Formula	Space group	Case	Theory	Remark	Result
Hf2TaS4Se2	No. 12	two-dimensional crystal, 1L	LDA	-	near-Fermi-level density of states (DOS, window half-width ≈ 0.2 eV) 0.349 states/eV per atom
Ti2PdCu2	No. 129	(110) facet, 6.7 Å thick film	PBEsol	-	near-Fermi-level density of states (DOS, window half-width ≈ 0.2 eV) 0.835 states/eV per atom
Hf3Ru2Ir	No. 123	-	HSE06	-	near-Fermi-level density of states (DOS, window half-width ≈ 0.2 eV) 0.354 states/eV per atom
CrRu3	No. 194	(0001) facet, 6.3 Å thick film	MGGAC	doubtful	near-Fermi-level density of states (DOS, window half-width ≈ 0.2 eV) 0.822 states/eV per atom; spin polarisation of the electronic states near the Fermi level 3.67 %; max. atomic spin moment m_s 3.075 μB
Pd5Sn	Cmme	(110) surface, 6.8 Å film	BEEF-vdW	-	near-Fermi-level density of states (DOS, window half-width ≈ 0.2 eV) 0.925 states/eV per atom
Li2NbF6	No. 162	(10-10) facet, 12.8 Å thick film	r2SCAN+rVV10	-	near-Fermi-level density of states (DOS, window half-width ≈ 0.2 eV) 1.461 states/eV per atom
SrMg2Ag4	-	(100) film, about 11 Å thick (on the ordered crystal's own axes)	HSE06	doubtful	near-Fermi-level density of states (DOS, window half-width ≈ 0.2 eV) 0.388 states/eV per atom
HfZr3NbN5	No. 107	(110) facet, 4.5 Å thick film	r2SCAN+D3(BJ)	-	near-Fermi-level density of states (DOS, window half-width ≈ 0.2 eV) 0.465 states/eV per atom
Ti4CuGaN2	No. 187	-	BEEF-vdW	-	near-Fermi-level density of states (DOS, window half-width ≈ 0.2 eV) 0.617 states/eV per atom
Pt2Te	No. 194	(0001) facet, 4.3 Å thick film	HSE06	-	near-Fermi-level density of states (DOS, window half-width ≈ 0.2 eV) 0.611 states/eV per atom
Mg2AuSn	No. 123	(110) facet, 13.8 Å thick film	LDA	-	near-Fermi-level density of states (DOS, window half-width ≈ 0.2 eV) 0.351 states/eV per atom
Y3Au2Zn3	No. 63	(110) facet, 8.1 Å thick film	HSE12	-	near-Fermi-level density of states (DOS, window half-width ≈ 0.2 eV) 0.535 states/eV per atom